Calculated properties

formula & symmetry & method & result \\
\hline
diruthenium trioxide (Ru2O3) & R-3c & r²SCAN & density 7.943 g/cm³; mean distance to the nearest neighbour 2.031 Å; lattice constant a 5.258 Å; lattice constant c 13.10 Å; mean distance from the Ru site to its 6 nearest neighbours 2.056 Å \\
calcium fluorotitanate (CaTiF6) & Fm-3m & r²SCAN & density 2.396 g/cm³; mean distance to the nearest neighbour 1.918 Å; lattice constant a 8.241 Å; mean distance from the Ca site to its 6 nearest neighbours 2.251 Å \\
LaCuMnGe2 & I-4m2 & GGA-PBEsol & density 7.419 g/cm³; mean distance to the nearest neighbour 2.608 Å; lattice constant a 4.166 Å; lattice constant c 10.38 Å; mean distance from the La site to its 16 nearest neighbours 3.273 Å \\
MgCu2GeTe3Se & Cm & r²SCAN & density 5.293 g/cm³; mean distance to the nearest neighbour 2.504 Å; lattice constant a 8.565 Å; lattice constant b 8.570 Å; lattice constant c 7.227 Å; β of the conventional cell 125.8 ° \\
TiMnAu4 & Cmmm & r²SCAN & density 14.63 g/cm³; mean distance to the nearest neighbour 2.785 Å; mean distance from Mn to its 10 nearest neighbours 2.820 Å; mean distance from Ti to its 10 nearest neighbours 2.816 Å \\
Ta2Ru2NiCo3 & C2/m & r²SCAN & density 12.98 g/cm³; mean distance to the nearest neighbour 2.619 Å; lattice constant a 9.045 Å; lattice constant b 5.284 Å; lattice constant c 5.255 Å; β of the conventional cell 125.5 ° \\
ZrSn3O8 & Cm & HSE & density 5.622 g/cm³; mean distance to the nearest neighbour 1.985 Å; lattice constant a 13.02 Å; lattice constant b 3.963 Å; lattice constant c 6.884 Å; β of the conventional cell 106.8 ° \\
WV2C2 & R-3m & r²SCAN & density 9.590 g/cm³; mean distance to the nearest neighbour 2.042 Å; lattice constant a 2.989 Å; lattice constant c 20.80 Å; mean distance from the W site to its 6 nearest neighbours 2.180 Å \\
MgSnAsP & I212121 & r²SCAN & density 3.932 g/cm³; mean distance to the nearest neighbour 2.557 Å; lattice constant a 5.955 Å; lattice constant b 6.027 Å; lattice constant c 11.72 Å; mean distance from the Sn site to its 4 nearest neighbours 2.570 Å \\
AgGa2BiSe2 & I-4m2 & r²SCAN & density 6.205 g/cm³; mean distance to the nearest neighbour 2.563 Å; lattice constant a 4.215 Å; lattice constant c 18.50 Å; mean distance from the Bi site to its 4 nearest neighbours 2.679 Å \\
Pb2HfSnO6 & R3 & r²SCAN & density 7.684 g/cm³; mean distance to the nearest neighbour 2.111 Å; lattice constant a 5.464 Å; mean distance from the Sn site to its 6 nearest neighbours 2.070 Å \\
Cs2SrCaBr6 & Fm-3m & HSE & density 3.584 g/cm³; mean distance to the nearest neighbour 3.140 Å; lattice constant a 11.74 Å; mean distance from the Br site to its 2 nearest neighbours 2.935 Å \\
lutetium digermanate (Lu2Ge2O7) & C2/m & r²SCAN & density 6.756 g/cm³; mean distance to the nearest neighbour 1.828 Å; lattice constant a 6.861 Å; lattice constant b 8.991 Å; lattice constant c 4.953 Å; β of the conventional cell 102.4 ° \\
Ag2Hg4B2Se3S5 & P1 & HSE & density 6.766 g/cm³; mean distance to the nearest neighbour 2.192 Å; lattice constant a 6.521 Å; lattice constant b 6.743 Å; lattice constant c 8.021 Å; mean distance from S to its nearest neighbour 1.923 Å \\
Ra2Be4AsP3 & Amm2 & HSE & density 5.706 g/cm³; mean distance to the nearest neighbour 2.477 Å; lattice constant a 5.388 Å; lattice constant b 5.386 Å; lattice constant c 13.15 Å; mean distance from P to its 4 nearest neighbours 2.254 Å \\
NiGe & P4/nmm & r²SCAN & density 8.409 g/cm³; mean distance to the nearest neighbour 2.341 Å; lattice constant a 3.298 Å; lattice constant c 4.768 Å; mean distance from the Ge site to its 10 nearest neighbours 2.597 Å \\